DFT results

Within B2GP-PLYP-D3(BJ)//ωB97X-D3(BJ), the gas-phase ion-pair formation e⁻ + SiPh(OMe) → SiPh⁺ + OCH3⁻ + e⁻ (remark: not checked against measurements) is found to have a 0 K thermochemical limit for the reaction of 9.69 eV.

the gas-phase DEA channel SiH(OH)3 + e⁻ → SiH(OH)2 + OH⁻ was studied in PBE0-D3(BJ)//ωB97X-D3(BJ) (remark: not checked against measurements), where its 0 K thermochemical limit for the reaction equals 3.96 eV.

the reaction SiF3(NH3)(g) + e⁻ → SiF2(NH3)⁻(g, weakly bound fragment complex) + F(g) was studied in r2SCAN-D4//ωB97X-D3(BJ) (remark: not checked against measurements), where its 0 K thermochemical limit for the reaction equals 4.52 eV.

the gas-phase dissociative ionization e⁻ + ZnH(NH2) → ZnH⁺ + NH2 + 2 e⁻ was studied in PBE0-D3(BJ)//ωB97X-D3(BJ) (remark: not checked against measurements), where its 0 K thermochemical limit for the reaction equals 11.40 eV.

Within PBE0-D3(BJ)//ωB97X-D3(BJ), the gas-phase dissociative ionization e⁻ + HfMe(NMe2) → HfMe + NMe2⁺ + 2 e⁻ (remark: not checked against measurements; the spin-orbit correction may lower a closed shell slightly too much; a ground state's spin is unsure; the ion is taken intact, though it has a lower isomer) is found to have a 0 K thermochemical limit for the reaction of 12.58 eV.

the gas-phase dissociative ionization e⁻ + NHMe → CH2=NH + H⁺ + 2 e⁻ (parent molecule: methylaminyl radical) was studied in ωB97M-V//ωB97X-D3(BJ) (remark: not checked against measurements), where its 0 K thermochemical limit for the reaction equals 14.78 eV.

the Sb(SiH3)2⁻ + SiH3 channel of dissociative attachment to Sb(SiH3)3 in the gas phase was studied in ωB97M-V//ωB97X-D3(BJ) (remark: not checked against measurements), where its 0 K thermochemical limit for the reaction equals 0.51 eV.

the gas-phase dissociative ionization e⁻ + Hacac → CH3C(O)CHC(CH2)OH⁺ (rearranged) + H + 2 e⁻ (parent molecule: acetylacetone (enol)) was studied in ωB97M-V//ωB97X-D3(BJ), where its 0 K thermochemical limit for the reaction equals 12.27 eV.

the gas-phase ion-pair formation e⁻ + Ni(CO)(PMe3) → Ni(PMe3)⁻ (as loosely held pieces) + CO⁺ + e⁻ was studied in PBE0-D3(BJ)//ωB97X-D3(BJ) (remark: not checked against measurements; the double hybrid and the other functionals disagree), where its 0 K thermochemical limit for the reaction equals 16.02 eV.

Within r2SCAN-D4//ωB97X-D3(BJ), the gas-phase dissociative ionization e⁻ + InCl(NEt2) → In(NEt2)⁺ + Cl + 2 e⁻ (remark: not checked against measurements) is found to have a 0 K thermochemical limit for the reaction of 9.30 eV.

Within ωB97M-V//ωB97X-D3(BJ), the dissociative attachment process e + WOF2 → O + WF2⁻ in the gas phase (remark: not checked against measurements; a ground state's spin is unsure) is found to have a 0 K thermochemical limit for the reaction of 6.27 eV.

Within B2GP-PLYP-D3(BJ)//ωB97X-D3(BJ), the gas-phase dissociative electron attachment e⁻ + TiCl4(PH3) → TiCl3(PH3) + Cl⁻ (remark: not checked against measurements) is found to have a 0 K thermochemical limit for the reaction of -0.03 eV.